Calculated properties

Task: estimate the r2SCAN meta-GGA result for Ag6AlIn (P4/mmm).
Answer: n(Al 3p) per atom summed over filled states 2.6 and occupied Al 3p band centre relative to EF -3.48 eV

Task: estimate the r2SCAN meta-GGA result for LaPd4Bi (F-43m).
Answer: n(La 5d) per atom summed over filled states 2.1, occupied La 5d band centre relative to EF -2.89 eV, n(La 4f) per atom summed over filled states 0.2, occupied La 4f band centre relative to EF -1.84 eV, n(Pd 4d) per atom summed over filled states 9.3 and occupied Pd 4d band centre relative to EF -2.70 eV

Task: estimate the r2SCAN meta-GGA result for Ca3Ge3Zn (C2/m).
Answer: n(Zn 3d) per atom summed over filled states 10, occupied Zn 3d band centre relative to EF -8.00 eV, n(Ge 4s) per atom summed over filled states 1.6, occupied Ge 4s band centre relative to EF -8.84 eV, n(Ge 4p) per atom summed over filled states 3.8 and occupied Ge 4p band centre relative to EF -2.75 eV

Task: estimate the r2SCAN+rVV10 result for ReI3 (P21/m).
Answer: n(Re 5d) per atom summed over filled states 5.6, band center ε_5d − E_VBM of occupied Re states -3.06 eV, n(I 5p) per atom summed over filled states 5.1 and band center ε_5p − E_VBM of occupied I states -2.29 eV

Task: estimate the r2SCAN meta-GGA result for HfSnF6 (C2/m).
Answer: n(Hf 5d) per atom summed over filled states 1.4, band center ε_5d − E_VBM of occupied Hf states -4.77 eV, n(Sn 5s) per atom summed over filled states 1.9, band center ε_5s − E_VBM of occupied Sn states -2.78 eV, n(Sn 5p) per atom summed over filled states 0.6 and band center ε_5p − E_VBM of occupied Sn states -4.94 eV

Task: estimate the r2SCAN meta-GGA result for Nb2Pd9Sb (P4/mmm).
Answer: n(Nb 4d) per atom summed over filled states 3.9, occupied Nb 4d band centre relative to EF -3.59 eV, n(Pd 4d) per atom summed over filled states 9.2, occupied Pd 4d band centre relative to EF -3.61 eV, n(Sb 5s) per atom summed over filled states 1.6 and occupied Sb 5s band centre relative to EF -9.97 eV

Task: estimate the r2SCAN meta-GGA result for KLu2CuS4 (Cmcm).
Answer: n(K 3p) per atom summed over filled states 6.0, band center ε_3p − E_VBM of occupied K states -13.60 eV, n(Lu 5d) per atom summed over filled states 1.9, n(Lu 4f) per atom summed over filled states 14, band center ε_4f − E_VBM of occupied Lu states -4.87 eV and n(Cu 3d) per atom summed over filled states 9.7

Q: What does r2SCAN+rVV10 give for FeOTe (Pmma)?
A: The n(Te 5p) per atom summed over filled states is 4.0 and the occupied Te 5p band centre relative to EF is -3.53 eV.

Task: estimate the r2SCAN meta-GGA result for Cu2HfSi (Cmcm).
Answer: n(Cu 3d) per atom summed over filled states 9.7, occupied Cu 3d band centre relative to EF -4.00 eV, n(Hf 5d) per atom summed over filled states 3.3, occupied Hf 5d band centre relative to EF -2.99 eV, n(Si 3p) per atom summed over filled states 3.4 and occupied Si 3p band centre relative to EF -4.10 eV

Task: estimate the r2SCAN+U result for Ba2O6PuRb3 (C2/m).
Answer: n(Rb 4p) per atom summed over filled states 5.9, band center ε_4p − E_VBM of occupied Rb states -10.85 eV, n(Ba 5p) per atom summed over filled states 5.9, band center ε_5p − E_VBM of occupied Ba states -11.31 eV, n(Pu 6d) per atom summed over filled states 1.7 and band center ε_6d − E_VBM of occupied Pu states -2.56 eV

Task: estimate the r2SCAN+rVV10 result for KSr2AcSe4 (P2/m).
Answer: n(K 3p) per atom summed over filled states 6.0, band center ε_3p − E_VBM of occupied K states -12.57 eV, n(Ac 6d) per atom summed over filled states 1.8, n(Ac 5f) per atom summed over filled states 0.5, band center ε_5f − E_VBM of occupied Ac states -2.13 eV and n(Se 4p) per atom summed over filled states 5.1

Task: estimate the r2SCAN+rVV10 result for PtC2N2H8Cl2 (P-1).
Answer: n(C 2p) per atom summed over filled states 2.8, band center ε_2p − E_VBM of occupied C states -6.78 eV, n(Cl 3p) per atom summed over filled states 5.5 and band center ε_3p − E_VBM of occupied Cl states -3.57 eV

Q: What does r2SCAN meta-GGA give for Cr5Rh6Zn (Immm)?
A: The n(Cr 3d) per atom summed over filled states is 4.9, the occupied Cr 3d band centre relative to EF is -1.97 eV, the n(Rh 4d) per atom summed over filled states is 8.4, the occupied Rh 4d band centre relative to EF is -2.75 eV, the n(Zn 3d) per atom summed over filled states is 9.9 and the occupied Zn 3d band centre relative to EF is -7.13 eV.

Q: What does r2SCAN meta-GGA give for AgAu2Ta (P4/mmm)?
A: The n(Ta 5d) per atom summed over filled states is 4.1, the occupied Ta 5d band centre relative to EF is -2.64 eV, the n(Ag 4d) per atom summed over filled states is 9.9, the occupied Ag 4d band centre relative to EF is -4.60 eV, the n(Au 5d) per atom summed over filled states is 9.6 and the occupied Au 5d band centre relative to EF is -5.15 eV.

Q: What does r2SCAN meta-GGA give for IrPdPtRh (R3m)?
A: The n(Rh 4d) per atom summed over filled states is 8.1, the occupied Rh 4d band centre relative to EF is -3.19 eV, the n(Ir 5d) per atom summed over filled states is 7.8, the occupied Ir 5d band centre relative to EF is -3.74 eV, the n(Pd 4d) per atom summed over filled states is 9.2 and the occupied Pd 4d band centre relative to EF is -2.87 eV.

Q: What does r2SCAN meta-GGA give for AlCo2Zn (P4/mmm)?
A: The n(Co 3d) per atom summed over filled states is 8.1, the occupied Co 3d band centre relative to EF is -1.72 eV, the n(Zn 3d) per atom summed over filled states is 9.9, the occupied Zn 3d band centre relative to EF is -7.24 eV, the n(Al 3p) per atom summed over filled states is 2.6 and the occupied Al 3p band centre relative to EF is -4.04 eV.

Q: What does r2SCAN meta-GGA give for Ag5La4Rh2 (P2/m)?
A: The n(La 5d) per atom summed over filled states is 2.2, the occupied La 5d band centre relative to EF is -2.20 eV, the n(La 4f) per atom summed over filled states is 0.2, the occupied La 4f band centre relative to EF is -2.15 eV, the n(Rh 4d) per atom summed over filled states is 8.4 and the occupied Rh 4d band centre relative to EF is -2.43 eV.

Q: What does r2SCAN meta-GGA give for BiLa5Pd2 (I4/mcm)?
A: The n(La 5d) per atom summed over filled states is 2.1, the occupied La 5d band centre relative to EF is -1.73 eV, the n(La 4f) per atom summed over filled states is 0.1, the occupied La 4f band centre relative to EF is -1.65 eV, the n(Pd 4d) per atom summed over filled states is 9.2 and the occupied Pd 4d band centre relative to EF is -3.46 eV.

Q: What does r2SCAN meta-GGA give for CsCuHgF6 (Imma)?
A: The n(F 2p) per atom summed over filled states is 5.7 and the band center ε_2p − E_VBM of occupied F states is -2.66 eV.

Q: What does r2SCAN meta-GGA give for CoGa3Sc8 (P63mc)?
A: The n(Ga 4p) per atom summed over filled states is 2.9 and the occupied Ga 4p band centre relative to EF is -1.90 eV.

Task: estimate the r2SCAN+U result for Ba4NaO12U3 (Im-3m).
Answer: n(Ba 5p) per atom summed over filled states 5.9, band center ε_5p − E_VBM of occupied Ba states -12.97 eV, n(U 6d) per atom summed over filled states 1.7, band center ε_6d − E_VBM of occupied U states -4.31 eV, n(U 5f) per atom summed over filled states 2.7 and band center ε_5f − E_VBM of occupied U states -1.71 eV

Task: estimate the r2SCAN+U result for Ba2MgFe2B2P4O18 (P1).
Answer: n(Ba 5p) per atom summed over filled states 5.9, band center ε_5p − E_VBM of occupied Ba states -12.45 eV, n(Fe 3d) per atom summed over filled states 6.2, band center ε_3d − E_VBM of occupied Fe states -3.50 eV, n(B 2p) per atom summed over filled states 1.1 and band center ε_2p − E_VBM of occupied B states -7.15 eV

Q: What does r2SCAN meta-GGA give for Cs2O12SnW3 (C2)?
A: The n(W 5d) per atom summed over filled states is 3.1, the band center ε_5d − E_VBM of occupied W states is -4.01 eV, the n(O 2p) per atom summed over filled states is 4.9 and the band center ε_2p − E_VBM of occupied O states is -2.16 eV.

Q: What does r2SCAN meta-GGA give for HfNb2Mo2 (Cmcm)?
A: The n(Hf 5d) per atom summed over filled states is 3.0, the occupied Hf 5d band centre relative to EF is -1.76 eV, the n(Nb 4d) per atom summed over filled states is 4.2, the occupied Nb 4d band centre relative to EF is -1.87 eV, the n(Mo 4d) per atom summed over filled states is 5.3 and the occupied Mo 4d band centre relative to EF is -1.79 eV.

Task: estimate the r2SCAN+U+rVV10 result for CaCl6KMo (P-31c).
Answer: n(K 3p) per atom summed over filled states 6.0, band center ε_3p − E_VBM of occupied K states -11.74 eV, n(Mo 4d) per atom summed over filled states 4.5, band center ε_4d − E_VBM of occupied Mo states -2.42 eV, n(Cl 3p) per atom summed over filled states 5.6 and band center ε_3p − E_VBM of occupied Cl states -2.07 eV

Task: estimate the r2SCAN meta-GGA result for AgNbPd6 (P4/mmm).
Answer: n(Nb 4d) per atom summed over filled states 3.9, occupied Nb 4d band centre relative to EF -3.22 eV, n(Pd 4d) per atom summed over filled states 9.3, occupied Pd 4d band centre relative to EF -2.76 eV, n(Ag 4d) per atom summed over filled states 9.8 and occupied Ag 4d band centre relative to EF -4.17 eV

Q: What does r2SCAN+U give for CaO4Ti2 (Pmmn)?
A: The n(Ti 3d) per atom summed over filled states is 2.2, the band center ε_3d − E_VBM of occupied Ti states is -3.56 eV, the n(O 2p) per atom summed over filled states is 5.1 and the band center ε_2p − E_VBM of occupied O states is -4.93 eV.

Q: What does r2SCAN meta-GGA give for Mg8Ag2Au (C2/m)?
A: The n(Ag 4d) per atom summed over filled states is 9.9, the occupied Ag 4d band centre relative to EF is -5.48 eV, the n(Au 5d) per atom summed over filled states is 9.8 and the occupied Au 5d band centre relative to EF is -5.23 eV.

Q: What does r2SCAN meta-GGA give for Cu3NiY4 (Pm)?
A: The n(Y 4d) per atom summed over filled states is 2.2, the occupied Y 4d band centre relative to EF is -1.85 eV, the n(Ni 3d) per atom summed over filled states is 8.9, the occupied Ni 3d band centre relative to EF is -1.79 eV, the n(Cu 3d) per atom summed over filled states is 9.7 and the occupied Cu 3d band centre relative to EF is -3.39 eV.

Task: estimate the r2SCAN+rVV10 result for InTe2Y (Pmmn).
Answer: n(Y 4d) per atom summed over filled states 1.9, n(In 5s) per atom summed over filled states 1.9, band center ε_5s − E_VBM of occupied In states -3.78 eV, n(In 5p) per atom summed over filled states 1.2, n(Te 5s) per atom summed over filled states 1.7 and band center ε_5s − E_VBM of occupied Te states -11.59 eV

Task: estimate the r2SCAN+rVV10 result for Ba4Tb2Cd3S10 (Cmc21).
Answer: n(Ba 5p) per atom summed over filled states 6.0, band center ε_5p − E_VBM of occupied Ba states -11.88 eV, n(Tb 5d) per atom summed over filled states 1.8, n(Cd 4d) per atom summed over filled states 10, band center ε_4d − E_VBM of occupied Cd states -7.77 eV and n(S 3p) per atom summed over filled states 5.2

Task: estimate the r2SCAN meta-GGA result for Ac3AgHg2 (Cmmm).
Answer: n(Ac 6d) per atom summed over filled states 2.5, occupied Ac 6d band centre relative to EF -2.16 eV, n(Ac 5f) per atom summed over filled states 0.4, occupied Ac 5f band centre relative to EF -2.15 eV, n(Ag 4d) per atom summed over filled states 9.7 and occupied Ag 4d band centre relative to EF -5.08 eV